{"formula": "3C-SiC", "case": "complex formed by a substitutional boron impurity at the silicon site and a substitutional boron impurity at the carbon site, 3C polytype, charge -1, C3v symmetry", "xc": "PBEsol at r²SCAN's lattice", "d_avg(B–C) for the defect B nearest to C (3 C neighbors) [angstrom]": 1.694, "d_avg(B–Si) for the defect B nearest to Si (3 Si neighbors) [angstrom]": 1.939}